First-principles data

Within optPBE-vdW, Pd4Cd3Al (space group I4/mmm, no. 139) (remark: doubtful) is found to have a K0 of 116 GPa.

Nb6Mo5Ni (space group Immm, no. 71) was studied in r²SCAN, where its K0 equals 218 GPa.

Lu2SiSe (space group R-3m) was studied in HISS, where its K0 equals 72 GPa.

Within PET-OMat-S (machine-learned potential), SrVF6 (space group Fm-3m) (on the lattice of SrMoF6) is found to have a K0 of 31 GPa.